Calculated properties

Ba2VN3 (Cmce, No. 64) | DFT-r2SCAN | net moment 0.0 μB per atom
GaAl2RhO6 (R-3, No. 148) | DFT-r2SCAN | net moment 0.0 μB per atom
Y2Ir2Al (C2/c, No. 15) | DFT-r2SCAN | net moment 0.0 μB per atom
Hf2Pd3Au3 (Pmm2, No. 25) | DFT-PBE | net moment 0.0 μB per atom
Ba2MgMoO6 (Fm-3m, No. 225) | r2SCAN+rVV10 | net moment 0.0 μB per atom
CsNO2 (P21/c, No. 14) | r2SCAN+rVV10 | net moment 0.0 μB per atom
LiPdZrTe4 (P3m1, No. 156) | r2SCAN+rVV10 | net moment 0.0 μB per atom
ScAlCO (P63mc, No. 186) | DFT-HSE06 | net moment 0.0 μB per atom
ZrBrCl (P-3m1, No. 164) | r2SCAN+D4 | net moment 0.0 μB per atom
Li3IrF6 (R3, No. 146) | DFT-r2SCAN | net moment 0.0 μB per atom
TmIr2P2 (P4/nmm, No. 129) | DFT-r2SCAN (remark: 4f moments left out) | net moment 0.0 μB per atom
HfTe3O8 (Ia-3, No. 206) | DFT-r2SCAN | net moment 0.0 μB per atom
AgScSe2 (P-3m1, No. 164) | r2SCAN+rVV10 | net moment 0.0 μB per atom
CoCuGa2 (Fm-3m) | DFT-r2SCAN | net moment 0.0 μB per atom
Tb5Ni2Bi (I4/mcm) | DFT-r2SCAN (remark: 4f moments left out) | net moment 0.0 μB per atom
Pd2MnIn (Fm-3m, No. 225) | DFT-r2SCAN | net moment 1.1 μB per atom
Cs2NaSbI6 (P21/c, No. 14) | r2SCAN+rVV10 | net moment 0.0 μB per atom
ThCr2Si2-type PrCo2Si2 | DFT-r2SCAN (remark: 4f moments left out) | net moment 0.0 μB per atom
Sr3NdNi4 (R-3m) | DFT-r2SCAN (remark: 4f moments left out; the magnetic order is undecided) | net moment 0.0 μB per atom
calcium ferrite-type NaScTiO4 | r2SCAN+rVV10 | net moment 0.0 μB per atom
Mg2PtSi (P63/mmc, No. 194) | r2SCAN+rVV10 | net moment 0.0 μB per atom
Cr3TcRu5Ge3 (P3m1, No. 156) | DFT-PBEsol (remark: the magnetic order is undecided) | net moment 0.0 μB per atom
Li4ZnBeO4 (I222) | DFT-r2SCAN | net moment 0.0 μB per atom
Ba2HgO2Cl2 (Cmce) | DFT-r2SCAN | net moment 0.0 μB per atom
YAlGeO5 (Pbam, No. 55) | DFT-r2SCAN | net moment 0.0 μB per atom
CaAs2O6 (P-31m, No. 162) | r2SCAN+rVV10 | net moment 0.0 μB per atom
Ta8Nb2Hg4C5 (R-3m) | DFT-r2SCAN | net moment 0.0 μB per atom
ScNbSb (Cmcm, No. 63) | r2SCAN+rVV10 | net moment 0.0 μB per atom
Ga2Al3 (P-3m1) | DFT-r2SCAN | net moment 0.0 μB per atom
Ba2AgIO6 (Fm-3m) | r2SCAN+rVV10 | net moment 0.0 μB per atom
TbBi2O4Cl (P4/mmm) | DFT-r2SCAN (remark: 4f moments left out) | net moment 0.0 μB per atom
MgZnSnSe4 (I-4) | r2SCAN+rVV10 | net moment 0.0 μB per atom